At the hybrid DFT (HSE06) level, Cu substitutional at the W site of freestanding single-layer 2H-WSe2 (remark: not checked against measurements) shows a neutral formation energy relative to fcc Cu and bcc W of 4.93 eV. According to hybrid DFT (HSE06), vanadium on Mo's site beside O on S's site in free-standing monolayer 2H-MoS2 (remark: a hybrid suits the metal reservoir poorly; not checked against measurements) has a formation energy when neutral (from bcc V, O2 gas, bcc Mo and α-S) of -0.96 eV.